Computed values

PBEsol run on molybdenum (space group Im-3m, cubic), [1-11]-oriented step edge on the (110) face, unreconstructed, one layer high, from the vicinal (3 2 -1) surface with terraces 6.4 Å wide finished: reduction in step energy per period due to relaxation = 179 meV, number of missing neighbors within 3.25 Å per step period, in excess of those of the terraces = 2, period along the step edge = 2.71 angstrom, height of the surface step = 2.21 angstrom
HSE06 on r2SCAN geometries run on amorphous phase of InGaZnO4 (3 K/ps quench), O vacancy (charge +1; the missing O was bonded to 1 In, 1 Ga and 1 Zn; nearest metals Ga at 1.6 Å, Zn at 1.8 Å, In at 2.0 Å, Zn at 3.4 Å and In at 3.4 Å) (remark: not checked against measurements; a learned potential made the glass; this form is never the stable one in HSE06) finished: RMS field spread σ_B of the whole In, Ga and H EPR hyperfine pattern about its center of gravity = 269.1 mT, rms width of the whole ESR spectrum from In, Ga and H hyperfine coupling with the dominant nucleus omitted = 30.2 mT, PR_spin (fraction of cell, ≈170 atoms) = 0.050
RPBE ΔSCF on r2SCAN+rVV10 geometries run on pristine (001) facet of C54-type TiSi2, Mo atom (in F4Mo; bonded to 4 F, and to 2 Si of the surface) of reacted MoF6 (split into F4Mo (on Si and Ti) and 2 × F (on Ti)), coverage 0.64 per nm² (remark: not checked against measurements; the thin slab distorts; the surface is metastable, as it has a lower form; other products may be lower; less sure for a transition metal in a compound) finished: shift in Mo 3d5/2 core ionisation energy (binding energy plus adsorbate-free surface work function) relative to molybdenum attached to 6 F in MoF6 gas = -10.25 eV
PBE0-D3(BJ)/SMD//B3LYP-D4 with no outer waters run on aqueous conversion of [Cu(NO3)2(H2O)2]⁻ (tetrahedral, singlet, ligand bound by 2 O) to [Cu(NO3)2]⁻ (linear, singlet, ligand bound by 2 O), balanced by liquid water; ligand, in any protonation state: nitrate (remark: not checked against measurements) finished: standard-state Gibbs free energy change (25 °C) = -13.1 kJ/mol